Simulation summary

Task: estimate the r2SCAN meta-GGA result for La8Co (Fm-3m).
Answer: density 5.97 g/cm3, E_hull (compound itself excluded from the hull) 29 meV atom⁻¹, cohesive energy of the solid 4.02 eV atom⁻¹ and N(EF) 1.06 per eV per atom

Q: What does r²SCAN+rVV10 give for Fm-3m Cs2SnCl6 (111) with a Fm-3m Ag (111) overlayer (remark: this method failed a lab check: work of separation)?
A: The work per unit area to separate the interface into two free surfaces is 0.358 J/m^2.

Q: What does r²SCAN+rVV10 with HSE06 band edges give for a film of Fm-3m DyH2 (111) on Fm-3m ZrO2 (111) (remark: this method failed a lab check: a barrier's change between two metals on one substrate; 4f levels left out)?
A: The Schottky barrier to the conduction band is 0.681 eV and the Schottky barrier to the valence band is 4.31 eV.

Q: What does r2SCAN meta-GGA give for triiron silicide (Fe3Si) (Fm-3m, No. 225)?
A: The ε_misfit on Si(111) (best match with symmetry retained) is 3.1 %, the minimum matching area on Si(111) within 2% lattice mismatch is 167 Å², the lattice mismatch strain with Si(111) for the best simple match that retains symmetry is 3.1 % and the lattice mismatch strain with Si(111) at the best simple match is 3.1 %.

Q: What does r²SCAN+rVV10 with HSE06 band edges give for P-3m1 BaMg2P2(10-11) on Fm-3m GeTe(100), fit 3?
A: The barrier height for holes going from the film to the substrate is -0.902 eV and the barrier height for electrons going from the substrate to the film is 0.573 eV.

Q: What does r²SCAN+rVV10 with HSE06 band edges give for Pnma PbCl2(001) on Pnma BaCl2(001)?
A: The barrier height for holes going from the film to the substrate is -0.0797 eV and the barrier height for electrons going from the substrate to the film is -2.07 eV.

Q: What does HSE06 with r²SCAN's spin-orbit shift give for a bilayer with phosphorene on top of ZrS2 (remark: unreliable, as it has next to no gap)?
A: The calculated band gap Eg of the bottom layer is 1.98 eV and the calculated band gap Eg of the top layer is 1.55 eV.

Task: estimate the r²SCAN+rVV10 result for Immm LiC (101) with a Fm-3m Ag (111) overlayer.
Answer: shortest interatomic distance across the interface 2.76 Å and interfacial dipole energy 1.61 eV

Q: What does r²SCAN+rVV10 give for Pnma Nb2C(201) on Fm-3m Cu(110), fit 4?
A: The work per unit area to separate the interface into two free surfaces is 3.70 J/m^2, the shortest interatomic distance across the interface is 1.96 Å and the work function difference (film minus the substrate) is -0.712 eV.

Q: What does r²SCAN+rVV10 with HSE06 band edges give for the Pbca HfO2 (001)/P213 RuGe (100) interface?
A: The barrier height for holes going from the film to the substrate is -3.99 eV and the barrier height for electrons going from the substrate to the film is 1.47 eV.

Q: What does r²SCAN+rVV10 give for P63/mmc VP (10-10) with a Fm-3m Pt (100) overlayer?
A: The work per unit area to separate the interface into two free surfaces is 4.18 J/m^2, the shortest interatomic distance across the interface is 2.28 Å and the work function difference (film minus the substrate) is 0.924 eV.

Task: estimate the r²SCAN+rVV10 result for P63/mmc Ti3Al (10-10) with an I41/amd Sn (100) overlayer.
Answer: work per unit area to separate the interface into two free surfaces 2.95 J/m^2, shortest interatomic distance across the interface 2.66 Å and work function difference (film minus the substrate) 0.497 eV

Q: What does r²SCAN+rVV10 with HSE06 band edges give for the VN (100)–ML HfSe2 interface (remark: this method failed a lab check: a barrier's change between two contacts, against spectra)?
A: The Schottky barrier to the conduction band is 0.219 eV and the Schottky barrier to the valence band is 0.917 eV.

Task: estimate the r²SCAN+rVV10 result for Fm-3m MgO (100) with a Fm-3m SrO (100) overlayer.
Answer: work per unit area to separate the interface into two free surfaces 0.521 J/m^2, shortest interatomic distance across the interface 2.21 Å and interfacial dipole energy -0.793 eV

Measurements on Pd on GaN find a Schottky barrier for electrons of 0.92 eV (n-type) and a Schottky barrier for holes of 1.5 eV (chemically cleaned, air-exposed surface, SXPS).
Q: What does r²SCAN+rVV10 with HSE06 band edges give for a film of Fm-3m Pd (110) on P63mc GaN (11-20), fit 2 (remark: this method failed a lab check: a barrier's change between two metals on one substrate)?
A: The Schottky barrier to the conduction band is 1.49 eV and the Schottky barrier to the valence band is 1.71 eV.

Q: What does r²SCAN+rVV10 give for P21/m In6S7 (001) with a P-6m2 WC (10-11) overlayer (remark: this method failed a lab check: work of separation)?
A: The work per unit area to separate the interface into two free surfaces is 2.32 J/m^2.

Task: estimate the r²SCAN+rVV10 result for Fm-3m Pt (111) with an Im-3m Li (111) overlayer.
Answer: work per unit area to separate the interface into two free surfaces 3.68 J/m^2, shortest interatomic distance across the interface 2.53 Å and work function difference (film minus the substrate) -2.95 eV

Task: estimate the r²SCAN+rVV10 result for Pm-3m LaAlO3(110) on P21/m Bi2In4S9(001), fit 2.
Answer: work per unit area to separate the interface into two free surfaces 1.29 J/m^2, shortest interatomic distance across the interface 2.15 Å and interfacial dipole energy -1.15 eV

Task: estimate the r²SCAN+rVV10 result for Pm-3m MgAu (110) with a P63/mmc Co (0001) overlayer.
Answer: work per unit area to separate the interface into two free surfaces 2.67 J/m^2, shortest interatomic distance across the interface 2.53 Å and work function difference (film minus the substrate) 0.776 eV

Task: estimate the r²SCAN+rVV10 result for Fm-3m Cu(111) on P63/m Si3N4(10-10), fit 2 (remark: this method failed a lab check: work of separation).
Answer: work per unit area to separate the interface into two free surfaces 2.07 J/m^2

Q: What does r2SCAN meta-GGA give for Ti3N2(10-14) (R-3c, No. 167)?
A: The surface energy σ is 2.5 J/m^2.

Q: What does r²SCAN+rVV10 give for Fd-3m Ge (110) with a Fm-3m Li3Sb (110) overlayer?
A: The work per unit area to separate the interface into two free surfaces is 1.36 J/m^2, the shortest interatomic distance across the interface is 2.53 Å and the interfacial dipole energy is -0.994 eV.

Q: What does r2SCAN meta-GGA give for the Nb5Si3/Ge (001) metal-semiconductor junction?
A: The areal energy density of the interface is 1.23 J/m^2.

Q: What does r²SCAN+rVV10 give for the interface between Os (0001) and N-terminated TaN (0001) (tungsten carbide structure)?
A: The reversible work per unit area to separate the interface into two free surfaces is 3.87 J/m^2, the work of adhesion Wad (at most 2γ_metal) is 3.87 J/m^2, the equilibrium wetting angle θeq is 86.4 deg and the interfacial distance is 1.59 Å.

Task: estimate the r²SCAN+rVV10 with HSE06 band edges result for the Pnnm OsP2 (010)/Cmcm Ta3N5 (001) interface, fit 2.
Answer: barrier height for holes going from the film to the substrate 0.814 eV and barrier height for electrons going from the substrate to the film -0.0441 eV

Q: What does r²SCAN+rVV10 give for Imma NiFe2O4 (011) [spinel (111)] with a R-3 CaPtF6 (01-12) overlayer?
A: The shortest interatomic distance across the interface is 2.04 Å.

Q: What does r²SCAN+rVV10 give for F-43m CdSe (100) with a Fm-3m TiC (100) overlayer?
A: The shortest interatomic distance across the interface is 2.33 Å and the interfacial dipole energy is -0.401 eV.

Q: What does r²SCAN+rVV10 give for Ibam Ba2ZnSb2 (010) with a Fm-3m Pd (111) overlayer?
A: The shortest interatomic distance across the interface is 2.63 Å and the interfacial dipole energy is 2.62 eV.

Q: What does r²SCAN+rVV10 with HSE06 band edges give for P-3m1 SnS2(0001) on Pm-3m KHgF3(100)?
A: The barrier height for holes going from the film to the substrate is -1.28 eV and the barrier height for electrons going from the substrate to the film is -1.17 eV.

Q: What does r²SCAN+rVV10 with HSE06 band edges give for Pbca HfO2(011) on R-3c InF3(01-12)?
A: The barrier height for holes going from the film to the substrate is 2.50 eV and the barrier height for electrons going from the substrate to the film is 2.07 eV.

Q: What does r²SCAN+rVV10 give for Pm-3m ScF3(110) on Fd-3m Ge(110)?
A: The work per unit area to separate the interface into two free surfaces is 0.813 J/m^2, the shortest interatomic distance across the interface is 1.99 Å and the interfacial dipole energy is 1.26 eV.

Task: estimate the r²SCAN+rVV10 result for P4/nmm Bi2OS2 (001) with a Fm-3m Au (100) overlayer (remark: this method failed a lab check: work of separation).
Answer: work per unit area to separate the interface into two free surfaces 0.957 J/m^2